Computed values

r2SCAN ΔSCF on r2SCAN+rVV10 geometries gives a C atom (in CO; bonded to O, and to Ru of the surface; one of 2 alike) of reacted dicobalt hexacarbonyl tert-butylacetylene (split into C10H9Co2O4 (on Al and Ru), 2 × CO (on Ru) and H (on Ru)) on bare, unpassivated (110) RuAl (coverage 1.00 per nm²) (remark: not checked against measurements; other products may be lower) a core-level C 1s binding-energy shift (relative to C bonded to O and Co in gaseous CCTBA, after adding the adsorbate-free surface's work function) of -2.70 eV, an initial-state part of the C 1s shift (relative to C bonded to O and Co in gaseous CCTBA, after adding the adsorbate-free surface's work function) of -0.27 eV and a final-state (screening) part of the C 1s shift (relative to C bonded to O and Co in gaseous CCTBA, after adding the adsorbate-free surface's work function) of -2.43 eV. r2SCAN molecular dynamics gives the recoil ejection of Al from the surface of bare Al(111) (kick 25° from the outward normal at a random open azimuth to the Al atom, which has 9 Al-Al bonds to the surface and is outermost, 0.83 nm² cell at 0 K, one trajectory after a recoil of 5.38 eV) a height of the Al atom above its initial position at 10.12 fs of 0.56 Å, a height of the Al atom above its initial position at 19.36 fs of 1.06 Å, a height of the Al atom above its initial position at 29.1 fs of 1.56 Å, a height of the Al atom above its initial position at 39.37 fs of 2.06 Å, a height of the Al atom above its initial position at 50.34 fs of 2.56 Å and a height of the Al atom above its initial position at 62.27 fs of 3.04 Å. rev-vdW-DF2 gives an adlayer of CO on W(110) (1.14 nm² cell) (remark: at best metastable in rev-vdW-DF2; a forced packing, past saturation) a WF at 18.4 per nm² of 6.98 eV and a mean Bader partial charge summed over each adsorbate, at 18.4 adsorbates per square nanometer of -0.37 e. RPBE on r2SCAN+rVV10 geometries predicts that a short-circuited metal-insulator-metal stack (metal: Pt(111), insulator: wurtzite Al₀.₆₇Sc₀.₃₃N(0001)) (8 cation planes thick, ordered alloy with zigzag chains of the rarer cation, fcc Pt strained to fit the film, abrupt single-domain model, with 1/3 N removed and 1/3 O added for each outermost cation at its top interface, polarized toward the top interface) (remark: the same calculation in HSE06 missed its lab check) has a Φ_n (P pointing away from the interface) of 1.59 eV, an E_C − E_F at the interface that the polarisation points towards of 1.29 eV, a p-type SBH (polarization away from the interface) of 1.29 eV and a hole SBH at the interface on the head side of the polarization vector of 1.59 eV. PBEsol gives the 8-formula-unit BaTiO₃ perovskite supercell with 1 Si substituted for Ti (stress-free, space group Cm, pseudocubic axes a ≤ b ≤ c) (remark: not checked against measurements; functionals give different space groups) a cell length a of 3.934 Å, a lattice constant b of 3.934 Å, a lattice parameter c of 4.054 Å, a volume per f.u. of 62.74 Å^3, an average bond angle at the anions bridging octahedra of 172.3 ° and a largest deviation of α, β or γ from 90° of 0.1 °. transition-state theory with Eckart tunneling on ωB97M-V//ωB97X-D3(BJ) gives the gas-phase ligand-exchange reaction AlF₃ + Zn(C₂H₅)₂ → Al(C₂H₅)F₂ + Zn(C₂H₅)F (remark: not checked against measurements; in ωB97M-V at 300 °C it's limited by the products' separation, so only an upper bound; part of the path wasn't followed, so the barrier may be higher; overstated, as the saddle lies below the reactants; the pair may be trapped as a complex) a base-10 logarithm of the limiting high-pressure rate constant k_∞ in cm³ molecule⁻¹ s⁻¹ at 100 °C of -15.6, a base-10 logarithm of the limiting high-pressure rate constant k_∞ in cm³ molecule⁻¹ s⁻¹ at 200 °C of -14.1, a base-10 logarithm of the limiting high-pressure rate constant k_∞ in cm³ molecule⁻¹ s⁻¹ at 300 °C of -13.1 and a base-10 logarithm of the limiting high-pressure rate constant k_∞ in cm³ molecule⁻¹ s⁻¹ at 400 °C of -12.4. rev-vdW-DF2 gives one C atom filling a single Al vacancy 2.2 Å beneath the Al/Rh-terminated (110) facet of RhAl (C relaxes off the site) (remark: run without spin, though it may be magnetic) a signed vertical distance of C above the clean slab's top atoms of -1.27 Å, an off-site displacement of C of 1.31 Å, a shortest C–Rh distance of 1.94 Å, a shortest C–Al distance of 2.21 Å, a partial charge on C from Bader analysis of -0.72 e and a max. host atom displacement of 0.50 Å. r2SCAN+rVV10 predicts that B-substituted wurtzite GaN (2.08% cation-site substitution) (stress-free, one quasi-random Ga47BN48 cell) has a Ga effective coordination number of 4.0, an average bond distance of Ga to its bonded neighbors of 1.942 Å, a B effective coordination number of 4.0, an average bond distance of B to its bonded neighbors of 1.661 Å, a N effective coordination number of 3.9 and an average bond distance of N to its bonded neighbors of 1.930 Å. PBEsol on r2SCAN geometries gives Al on Cu's site at the top of the slip by 1/2[1-10] on (110) in Cu in Fm-3m (remark: not checked against measurements) a ΔE_seg (site adjacent to the fault plane, nearest position, negative = segregation favored) of -0.010 eV and an E_seg at the most stable site near the fault, negative for binding of -0.097 eV. HSE06 predicts that C on N's site next to O on N's site in wurtzite AlN in P63mc (in its lowest form at each charge) (remark: the pair may not be bound; it may have changed its form; not checked against measurements) has a thermodynamic transition level ε(+2/+1) relative to the valence band maximum under -2% biaxial strain in the (001) plane of 0.307 eV. PBEsol on HSE06 geometries gives P_Si–Vac_C in 4H-SiC in #186 (4H polytype, charge +2, spin 1/2, on the quasi-cubic site of C and the quasi-cubic site of Si, about C3v symmetry, nucleus: P with 3 C at 1.81 Å, part of the defect and with the most spin) (remark: the isotropic part lacks core polarization; in a test radical the isotropic part was over 25% off the all-electron value) an isotropic hfcc a(³¹P) of 907 MHz and an anisotropic part of the ³¹P hyperfine tensor, (A∥ − a_iso)/2 of 124 MHz. rev-vdW-DF2 gives N₂H₄ adsorbed on bare θ-TaN(0001), ending in Ta (coverage 1.12 per nm², reacted: split into 2 × NH2 (on Ta), 1 N-N bond opened) (remark: the same calculation in r2SCAN+rVV10 missed its lab check; the surface is metastable, as it has a lower form; other products may be lower) a reactive chemisorption energy, gas-phase reference (negative = exothermic) of -5.56 eV. r2SCAN+rVV10 gives the reaction MoCl5 → MoCl4* + Cl* at a full inhibitor layer of butylphosphonic acid (bound by BuPO3H2 → PC4H10O3* + ½ H2; 5.9 per nm²), less one molecule per cell, on bare Mo(110) (1.54 nm² cell) (remark: an unconfirmed saddle; the inhibitors move aside, over an unknown barrier; the reference layer relaxed to a lower form) a partial charge of the reacting Cl atom at the transition state from Bader analysis of -0.78 e. r2SCAN+rVV10 predicts that ZrO₂:Y (Pca2₁, 6.25% cation-site substitution, 1.56% of O sites vacant for charge balance) ((001) film at -1% biaxial strain, one quasi-random Zr30Y2O63 cell) has a Q_Bader(Y), mean of 2.23 e, a Q_Bader(Zr), mean of 2.69 e and a Q_Bader(O), mean of -1.35 e. rev-vdW-DF2 predicts that the decomposition IrH(PF₃)₃* → Ir(PF₃)₃* + H* over Si-terminated IrSi(011), indexed with b < a < c (remark: this method puts whole depositions too far uphill) has a ΔE_r (each adsorbed species calculated separately) of -0.40 eV. HSE06 ΔSCF on r2SCAN geometries predicts that an In atom (neighbours O at 2.15, 2.21, 2.22, 2.34 and 2.48 Å; H at 1.86 Å; nearest metal Zn at 3.12 Å; 1.86 Å from the defect) at an O vacancy holding one H (charge +1; as H on metal; the missing O was bonded to 3 In and 1 Zn; nearest metals In at 2.0 Å, In at 2.2 Å, Zn at 2.2 Å, In at 2.7 Å and In at 3.5 Å) in amorphous indium gallium zinc oxide with an atomic ratio of In:Ga:Zn = 5:1:3 (remark: not checked against measurements; a learned potential made the glass; without the cell's charged background, about 0.2 eV higher per unit of positive charge) has a XPS chemical shift ΔE_b of the In 3d level relative to its mean in the defect-free film of 0.34 eV.